Simulation summary

| crystal | case | theory | Bader charge of the reacting W atom at the transition state [e] | Bader charge of the reacting C atom at the transition state [e] | Bader charge of the reacting H atom at the transition state [e] |
|---|---|---|---|---|---|
| clean W(110) | reaction HfCp(NMe2)3 → C11H22HfN3* + H* (by C-H scission; HfCp(NMe2)3 = (cyclopentadienyl)tris(dimethylamido)hafnium) at a full inhibitor layer of pyrrole (bound by pyrrole → C4H4N* + ½ H2; 4.7 per nm²), lateral cell area: 1.48 nm² | r2SCAN+rVV10 | 0.48 | 0.50 | -0.23 |